Computed values

## Sc2Co3Ga in P63/mmc
PBEsol+DMFT results
largest long-lived d-shell local moment in the paramagnetic state: 0.492 μ_B
largest instantaneous d-shell magnetic moment: 1.506 μ_B
ratio of the quasiparticle effective mass to the band mass: 1.668

## Pt2VMoSe8 in P2, neutral vacant Se site (site 2 of 4), 24-atom cell
PBEsol+DMFT results
largest long-lived d-shell local moment in the paramagnetic state: 0.508 μ_B
largest instantaneous d-shell magnetic moment: 1.902 μ_B

## (100) SnRh3 surface in I4/mmm, 4.0 Å film
PBEsol+DMFT results
largest long-lived d-shell local moment in the paramagnetic state: 0.273 μ_B
largest instantaneous d-shell magnetic moment: 1.301 μ_B
ratio of the quasiparticle effective mass to the band mass: 1.342

## Ni12PtFe3 in Pmmm, neutral Fe-on-Ni antisite (site 4 of 5), 32-atom cell
PBEsol+DMFT results
largest long-lived d-shell local moment in the paramagnetic state: 2.526 μ_B
largest instantaneous d-shell magnetic moment: 2.751 μ_B

## Fe2SrOS2 in Pmmn, Ga at the Fe position, 12.5% Ga
PBEsol+DMFT results
remark: not the ground state
largest long-lived d-shell local moment in the paramagnetic state: 3.321 μ_B
largest instantaneous d-shell magnetic moment: 3.401 μ_B

## (100) Ni5Rh4 surface in I4/mmm, 7.7 Å film
PBEsol+DMFT results
largest long-lived d-shell local moment in the paramagnetic state: 0.655 μ_B
largest instantaneous d-shell magnetic moment: 1.287 μ_B
ratio of the quasiparticle effective mass to the band mass: 1.941

## Ga4Pt3RuY2 in P-4m2, neutral vacant Ga site (site 1 of 3), 30-atom cell
PBEsol+DMFT results
largest long-lived d-shell local moment in the paramagnetic state: 0.061 μ_B
largest instantaneous d-shell magnetic moment: 1.470 μ_B

## FeCr3Ta2 in R-3m
PBEsol+DMFT results
largest long-lived d-shell local moment in the paramagnetic state: 0.656 μ_B
largest instantaneous d-shell magnetic moment: 1.965 μ_B
ratio of the quasiparticle effective mass to the band mass: 1.376

## (110) GaCoFeTi surface in F-43m, 8.1 Å film
PBEsol+DMFT results
largest long-lived d-shell local moment in the paramagnetic state: 1.180 μ_B
largest instantaneous d-shell magnetic moment: 2.066 μ_B
ratio of the quasiparticle effective mass to the band mass: 1.802

## Sn3TiS7Se in R3m, neutral vacant S site (site 2 of 3), 24-atom cell
PBEsol+DMFT results
largest long-lived d-shell local moment in the paramagnetic state: 0.000 μ_B
largest instantaneous d-shell magnetic moment: 1.451 μ_B

## FeCo in P-6m2
PBEsol+DMFT results
largest long-lived d-shell local moment in the paramagnetic state: 1.558 μ_B
largest instantaneous d-shell magnetic moment: 2.296 μ_B

## Zn2SbNi3O8 in R-3m, In at the Zn position, 1 in 4
PBEsol+DMFT results
remark: not the ground state
largest long-lived d-shell local moment in the paramagnetic state: 1.839 μ_B
largest instantaneous d-shell magnetic moment: 1.886 μ_B